Simulation summary

With r2SCAN+SOC, we obtain for Cᵢ× in cubic Au₃In [Pm3̄m] (Au-rich environment, 32 atoms per supercell) (remark: doubtful) a defect formation energy of 3.72 eV.
With DFT (LDA), we obtain for Sn(Hf)× in trigonal HfSnS₂Te₂ [P3m1] (supercell of 24 atoms) a density of states within about 0.4 eV of the Fermi level of 0.307 states/eV per atom.
With DFT-PBEsol, we obtain for SrAs2SeS3 [P1] a volume of 26.4 Å³/atom.
With DFT-PBEsol, we obtain for S(F) in tetragonal SrCuF₄ [I4/mcm] (1 of 16 replaced) a substitution energy of 4.38 eV.
Calculations on a (112̄0)-oriented surface of rhombohedral Ni₂CuAl₄ [R3̄m] (8.1 Å thin film) with rMS-RPBEl (remark: doubtful: it includes the strain energy of another functional's geometry) yield a surface energy of 1.56 J/m2.
Calculations on a neutral N vacancy (site 4 of 4) in Y3Sc4InN8 [P-4m2] (32-atom cell) with DFT-PBEsol yield a calculated gap between filled and empty levels of 0.000 eV.
With AM05, we obtain for a (101)-oriented surface of tetragonal Y₃Ge₂ [P4/mbm] (3.7 Å thin film) (remark: doubtful: it includes the strain energy of another functional's geometry) a surface energy of 1.55 J/m2.
With PET-OMat-S (machine-learned potential), we obtain for I(Br) (site 1 of 8) in triclinic RbBr₄ [P1] (1 of 24 replaced) a substitution energy of 0.26 eV.
Calculations on a (101)-oriented surface of tetragonal Ti₅ZnSb₂ [I4/mcm] (11.4 Å thin film) with DFT-PBEsol yield a surface energy of 1.74 J/m2.
With DFT-r2SCAN, we obtain for a (101̄0)-oriented surface of hexagonal Ca₃Bi₂Sb [P6₃/mcm] (14.3 Å thin film) a mean distance to the nearest neighbour of 3.202 Å, a distance between the film's outermost nuclei of 12.78 Å and a shortest distance between two atoms of 3.081 Å.
Calculations on Ge(Si) in cubic perovskite strontium metasilicate (1 of 8 replaced) with SG4 yield a substitution energy of 2.82 eV.
Calculations on monoclinic Mg₂Au₂Ag₃ [C2/m] with DFT-r2SCAN yield a calculated band gap of 0.00 eV.
With OFR2, we obtain for HgCrF6 [R-3] a largest spin moment on one atom of 1.943 μB.
Calculations on a (001)-oriented surface of tetragonal NiBi₂O₆ [P4₂/mnm] (14.7 Å thin film) with DFT-HSE06 (remark: doubtful) yield a work function of 5.77 eV.
With optB88-vdW, we obtain for a 2D sheet of monoclinic SnI₂O₆F₂ [P2₁] (2 ML) (remark: doubtful) an electron affinity of 4.55 eV.
With HSEsol, we obtain for Rh2Ni2AsP [P4mm] a calculated band gap of 0.00 eV.